DFT results

Ca1 Ir1 La1 (space group P3m1) by GGA-PBEsol (remark: doubtful) => unscreened plasma energy in the basal plane 1.826 eV, product of resistivity and electron mean free path in the ab plane 54.56 10⁻¹⁶ Ω m²
Fe1 Ge1 Rh1 Ru1 (space group F-43m) by PBEsol+DMFT => highest long-lived on-site d-electron moment in the paramagnetic (PM) phase 2.821 Bohr magnetons, max. instantaneous d moment 2.967 Bohr magnetons
Se1 Ti1 (space group P-6m2) by HSE => electronic density of states near the Fermi level (within about 0.2 eV) 0.120 states/eV per atom
Ag8 Cu1 Ni1 (space group Cmmm) by r²SCAN => electronic density of states near the Fermi level (within about 0.4 eV) 0.347 states/eV per atom, Hill shear modulus 35.43 GPa, Young's modulus (Voigt–Reuss–Hill average) 96.33 GPa, maximum phonon frequency at Γ (simulation cell) 200.4 1/cm, mixing enthalpy with respect to I4/mmm Ag₄Cu and I4/mmm Ag₄Ni -4.730 meV per atom, Hill-averaged Poisson ratio 0.360
Cd1 Mg3 S2 Te2 (space group Pm), (001) in-plane biaxial strain of +0.75% by r²SCAN => lowest optical phonon frequency at Γ (imaginary shown as negative) 43.95 1/cm, average high-frequency dielectric constant 4.899, direction-averaged n(0) 2.213
Te4Sb3AsBr4 (space group Cm) by PET-MAD-S 1.6+D3(BJ) (machine-learned potential) (remark: without LO-TO splitting) => top zone-centre optical mode 195 1/cm
Se1 Zn1 (space group Fm-3m), (001) in-plane biaxial strain of +3% by r²SCAN => lowest optical phonon frequency at Γ (imaginary shown as negative) -82.85 1/cm
K4SSe (space group C2/m) by LDA (remark: doubtful) => orientationally averaged effective hole mass (harmonic average) 1.004 m_e